| crystal | space group | theory | remark | result |
|---|---|---|---|---|
| Al2RuO5 | C2/c, No. 15 | r²SCAN | - | largest atomic magnetic moment 1.12 μB; volume magnetization μ0M 0.00 T; min(E_non-FM) − EFM -28 meV per magnetic atom |
| Mg11Ni2Mn7Ge10O40 | R-3m, No. 166 | r2SCANh | the magnetic order is undecided | largest atomic magnetic moment 4.20 μB; volume magnetization μ0M 0.15 T |
| La7B | Cmcm, No. 63 | r²SCAN | the magnetic order is undecided | largest atomic magnetic moment 0.47 μB; volume magnetization μ0M 0.03 T; abs((N_↑ − N_↓)/(N_↑ + N_↓)) at EF 3 % |
| Ni2ZrS4 | P3m1, No. 156 | r2SCAN+rVV10 | - | largest atomic magnetic moment 1.23 μB; volume magnetization μ0M 0.00 T; abs((N_↑ − N_↓)/(N_↑ + N_↓)) at EF 55 % |
| NiZrSe5 | Pmn2_1, No. 31 | r2SCAN+rVV10 | - | largest atomic magnetic moment 1.17 μB; volume magnetization μ0M 0.00 T; abs((N_↑ − N_↓)/(N_↑ + N_↓)) at EF 0.00 %; min(E_non-FM) − EFM -56 meV per magnetic atom |
| CuZrO3 | Pnma, No. 62 | r²SCAN | - | largest atomic magnetic moment 0.62 μB; volume magnetization μ0M 0.00 T; min(E_non-FM) − EFM -44 meV per magnetic atom |
| La3Ag3Al2 | Cmcm, No. 63 | r²SCAN | the magnetic order is undecided | largest atomic magnetic moment 0.08 μB; volume magnetization μ0M 0.04 T; abs((N_↑ − N_↓)/(N_↑ + N_↓)) at EF 11 % |
| CrNiAg2 | Pma2, No. 28 | r²SCAN | the magnetic order is undecided | largest atomic magnetic moment 3.05 μB; volume magnetization μ0M 0.12 T; abs((N_↑ − N_↓)/(N_↑ + N_↓)) at EF 39 % |
| CaLa3Mg5 | Immm | r²SCAN | the magnetic order is undecided | largest atomic magnetic moment 0.30 μB; volume magnetization μ0M 0.04 T; abs((N_↑ − N_↓)/(N_↑ + N_↓)) at EF 8 % |
| Cs2LiCu2Fe2TaSe8 | P2, No. 3 | r²SCAN | - | largest atomic magnetic moment 3.48 μB; volume magnetization μ0M 0.00 T; min(E_non-FM) − EFM -418 meV per magnetic atom |
| Mn2WO7 | P2_1, No. 4 | r2SCAN+U+rVV10 | the magnetic order is undecided | largest atomic magnetic moment 2.53 μB; volume magnetization μ0M 0.09 T; min(E_non-FM) − EFM -17 meV per magnetic atom |
| Hf2MoO6 | P-1, No. 2 | r2SCAN+U | the magnetic order is undecided | largest atomic magnetic moment 1.15 μB; volume magnetization μ0M 0.23 T; min(E_non-FM) − EFM 0.0 meV per magnetic atom |
| CoMn2O5 | Cc, No. 9 | r2SCAN+U | - | largest atomic magnetic moment 2.63 μB; volume magnetization μ0M 0.00 T; min(E_non-FM) − EFM -34 meV per magnetic atom |
| Cr2SiOSe4 | P2_1, No. 4 | r2SCAN+rVV10 | the magnetic order is undecided | largest atomic magnetic moment 2.95 μB; volume magnetization μ0M 0.39 T; min(E_non-FM) − EFM 0.0 meV per magnetic atom |
| La2VTe4 | P2_1/m, No. 11 | r2SCAN+rVV10 | the magnetic order is undecided | largest atomic magnetic moment 2.55 μB; volume magnetization μ0M 0.00 T; abs((N_↑ − N_↓)/(N_↑ + N_↓)) at EF 0.00 %; min(E_non-FM) − EFM -143 meV per magnetic atom |
| NbCoC | P4/nmm, No. 129 | r²SCAN | - | largest atomic magnetic moment 1.85 μB; volume magnetization μ0M 0.00 T; abs((N_↑ − N_↓)/(N_↑ + N_↓)) at EF 0.00 %; min(E_non-FM) − EFM -5 meV per magnetic atom |